Calculated properties

Within HISS, B4P2BiSb (space group P-4m2) (remark: doubtful) is found to have an average electron effective mass of 0.28 m_e.
RbGaGeBrCl5 (space group P1, No. 1) was studied in DFT-PBEsol, where its average electron effective mass equals 0.98 m_e.
Ag2HgGeS4 (space group I-42m, No. 121) was studied in DFT-HSE06, where its average electron effective mass equals 0.15 m_e.
ordered Na0.5Li1.5Se (space group P-4m2, No. 115) was studied in TASK, where its average electron effective mass equals 0.41 m_e.
Be2Zn3Se4Te (space group R3m, No. 160) was studied in r²SCAN+rVV10, where its average electron effective mass equals 0.17 m_e.
Within DFT (LDA), ordered AlAs0.5Sb0.5 (space group I-42d, No. 122) (remark: doubtful) is found to have an average electron effective mass of 0.33 m_e.
MgCd2ZnTe4 (magnesium cadmium zinc telluride) (space group Pmm2, No. 25) was studied in DFT-PBEsol, where its average electron effective mass equals 0.09 m_e.
Within DFT-PBEsol, CsRbBi2S4 (cesium rubidium bismuth sulfide) (space group C2, No. 5) is found to have an average electron effective mass of 0.71 m_e.
YSbO3 (space group R3m, No. 160) was studied in mBJ, where its average electron effective mass equals 0.82 m_e.
LuScCu2O4 (lutetium scandium copper oxide) (space group P-3m1, No. 164) was studied in EV93, where its average electron effective mass equals 1.04 m_e.
Within DFT-PBEsol, KNaSr2Br6 (potassium sodium strontium bromide) (space group R3, No. 146) is found to have an average electron effective mass of 0.35 m_e.
Within GLLB-SC, MgCd3STe3 (space group P3m1, No. 156) is found to have an average electron effective mass of 0.13 m_e.
Within GLLB-SC, Be2Cd2STe3 (space group Pmm2) is found to have an average electron effective mass of 0.18 m_e.
Sn2Ge3SeTe4 (space group R3m, No. 160) was studied in DFT-r2SCAN, where its average electron effective mass equals 0.31 m_e.
KBa2AgBr6 (potassium barium silver bromide) (space group R3, No. 146) was studied in DFT-r2SCAN, where its average electron effective mass equals 0.42 m_e.
Within DFT-PBEsol, ordered SrSe0.25Te0.75 (space group Cmmm, No. 65) (remark: doubtful) is found to have an average electron effective mass of 0.34 m_e.
Within r²SCAN+D3(BJ)-ATM, BaAl2SiSe6 (space group P1, No. 1) is found to have an average electron effective mass of 0.43 m_e.
Within DFT-PBEsol, MgCdZn2O4 (space group I-42m) is found to have an average electron effective mass of 0.17 m_e.
Within PBEsol+SOC, HfSi4C5 (space group P3m1, No. 156) is found to have an average electron effective mass of 2.85 m_e.
Within HLE17, lead scandium tantalate (space group P4/mmm, No. 123) (remark: doubtful) is found to have an average electron effective mass of 0.51 m_e.
Ca4PBiBrCl (space group P2/m, No. 10) was studied in DFT-r2SCAN, where its average electron effective mass equals 0.40 m_e.
Within optB86b-vdW, NaLiBe2Bi2 (space group P-3m1) is found to have an average electron effective mass of 0.26 m_e.
RbHgBiBrCl5 (space group P1, No. 1) was studied in LAK, where its average electron effective mass equals 0.97 m_e.
Within DFT-PBEsol, K3Na3Sb2AsH3 (space group R3, No. 146) is found to have an average electron effective mass of 0.22 m_e.
LaScCu2O2Te2 (space group P4mm, No. 99) was studied in MS2, where its average electron effective mass equals 0.84 m_e.
Cd2Mg2S3Se (space group R3m, No. 160) was studied in DFT-r2SCAN, where its average electron effective mass equals 0.22 m_e.
YSc2In3S6 (yttrium scandium indium sulfide) (space group C2/m, No. 12) was studied in DFT-r2SCAN (remark: doubtful), where its average electron effective mass equals 0.93 m_e.
BaCa3SbTe2Cl (space group Immm) was studied in AM05 (remark: doubtful), where its average electron effective mass equals 0.34 m_e.
Within r²SCAN+D3(BJ), AsP5 (space group Cm, No. 8) (remark: doubtful: two programs disagree under rev-vdW-DF2) is found to have an average electron effective mass of 0.30 m_e.
CaFI (space group P4/nmm, No. 129) was studied in AK13, where its average electron effective mass equals 0.98 m_e.
Ca2Ga2S5 (calcium gallium sulfide) (space group P-3m1, No. 164) was studied in BEEF-vdW, where its average electron effective mass equals 0.22 m_e.
CsSnO6I (space group P312, No. 149) was studied in PBEsol+D3, where its average electron effective mass equals 0.62 m_e.